diamond cubic Si (space group Fd-3m), In on Si's site next to Zn on Si's site, in its lowest form at each charge | r²SCAN | relaxation volume (charge -1, Fermi level at the valence band top): 12.7 Å³ | relaxation volume (charge -1, Fermi level at the conduction band bottom): 15.5 Å³ | slope of the formation energy with tensile biaxial strain in the (001) plane (charge -1, Fermi level at the valence band top): -97 meV/% | slope of the formation energy with tensile strain under uniaxial stress along [110] (charge -1, Fermi level at the valence band top, minimum over orientations): -100 meV/% | slope of the formation energy with tensile strain under uniaxial stress along [110] (charge -1, Fermi level at the valence band top, maximum over orientations): 9 meV/%
3C-silicon carbide, Si vacancy adjacent to a substitutional N impurity at the C site, most stable geometry for each charge state | r²SCAN (remark: the spin is unsure; not checked against measurements) | relaxation volume (charge +1, Fermi level at the valence band top): 0.5 Å³ | relaxation volume (charge +1, Fermi level at the conduction band bottom): 0.0 Å³ | slope of the formation energy with tensile biaxial strain in the (001) plane (charge +1, Fermi level at the valence band top, minimum over orientations): -11 meV/% | slope of the formation energy with tensile biaxial strain in the (001) plane (charge +1, Fermi level at the valence band top, maximum over orientations): -8 meV/% | slope of the formation energy with tensile strain under uniaxial stress along [110] (charge +1, Fermi level at the valence band top, minimum over orientations): -45 meV/% | slope of the formation energy with tensile strain under uniaxial stress along [110] (charge +1, Fermi level at the valence band top, maximum over orientations): 37 meV/%